First-principles data

| formula | space group | system | functional | remark | result |
|---|---|---|---|---|---|
| an interstitial O2 molecule in amorphous In-Zn oxide (In:Zn = 5:1) | - | charge 0, as a triplet O2 molecule, with O bonded to In at 2.65 Å, and O bonded to In at 2.54 Å | r2SCAN meta-GGA | a learned potential made the glass | bond length d(O-O) 1.224 Å; harmonic wavenumber of the highest localised defect vibration (host immobilised) 1419 cm^-1; ⟨q_Bader⟩ of those O atoms -0.12 e |
| Ti | P63/mmc | Cu on Ti's site at the I2 stacking fault on (0001) | r2SCAN meta-GGA | this method probably overstates the magnetism | magnetic moment of the copper atom on the lattice site closest to the fault 0.00 μB |
| gaseous Ge(OAc)2 | - | name: bis(acetato)germanium | r2SCAN-D4//ωB97X-D3(BJ) | not checked against measurements | vertical ionisation energy (VIE) 9.04 eV; adiabatic ionization potential 8.46 eV; EA_ad (rearranged anion structure) 0.73 eV; E(neutral) − E(anion) at the rearranged anion geometry 1.99 eV |
| TiN(111), with a full layer of O in the places of the next N | - | band of the antisymmetric Ti-O stretch of O bonded to three Ti (22 modes per cell), 0.9 nm² cell | DFT (PBEsol) | an idealized termination | bond length averaged over the stretching bonds 1.959 Å |
| bare Mo(110) | - | reaction MoO2Cl2 → MoO2Cl* + Cl* at a full inhibitor layer of methanesulfonic acid (bound by MeSO3H → CH3SO3* + ½ H2; 5.9 per nm²), less one molecule per cell,, 1.54 nm² cell, gas at 10 Pa | transition-state theory on rev-vdW-DF2//r2SCAN+rVV10 | not checked against measurements; its electronic state is in doubt; the inhibitors move aside, over an unknown barrier; the product can fall back, so it assumes a further step that takes 1 s; the reference layer relaxed to a lower form; with estimated vibrations | log10 of the net rate per site in s⁻¹ at 250 °C, ignoring competing reactions -10.3; log10 of the net rate per site in s⁻¹ at 400 °C, ignoring competing reactions -11.2; log10 of the net rate per site in s⁻¹ at 550 °C, ignoring competing reactions -11.7 |
| wurtzite Al0.83Sc0.17N with 2.08% In on the cation sublattice | - | stress-free, one quasi-random Al39Sc8InN48 cell | HSE06 hybrid DFT | this method missed its lab check | theoretical Eg (counting any defect levels) 5.09 eV |
| W(110) with 0.9 F per nm² on its terrace | - | etch step *WO + *F → WOF(g) (the W is an adatom, and takes F from the terrace), 1.13 nm² cell | RPBE//r2SCAN+rVV10 | not checked against measurements | activation barrier 0.94 eV; energy barrier of the back reaction from the adsorbed products 2.21 eV |
| exchange reaction MoOF4(g) + SiH2Cl2(g) → MoH(O)F3(g) + SiHCl2F(g) | - | - | r2SCAN-D4//ωB97X-D3(BJ) | not checked against measurements | ΔH‡(298 K) relative to separated reactants on the singlet surface 69.2 kJ/mol |